Computed values

Formula	Symmetry	System	Theory	Result
WSn2HfSe8	P3m1	-	LDA+SOC	mean density of states in a window of roughly ±0.4 eV centred on EF 0.267 states/eV per atom
Al3FeZr2	R-3m	FM configuration	SOGGA	mean density of states in a window of roughly ±0.4 eV centred on EF 0.948 states/eV per atom; spin polarization near EF -8.48 %; largest single-site spin moment (m_max) 1.777 μB